Calculations on tetragonal ScTiCu4In2 in P4/mmm with DFT-PBEsol (remark: without LO-TO splitting) yield a highest zone-center phonon frequency of 253 cm-1.